Simulation summary

- (101) surface of α-cristobalite SiO₂ with 4.9 Q³ silanols/nm², band of the antisymmetric Si-O stretch of O bonded to two Si (one mode per cell) at the reacting site before the step O-SiMe3* + Sn(NMe2)4 → O-Sn(NMe2)3* + SiMe3(NMe2) (earlier: SiMe3(NMe2) binds at O-H and loses NMe2 as HNMe2), in-plane cell area of 1.6 nm²: rev-vdW-DF2 mean length of the stretching bonds 1.640 Å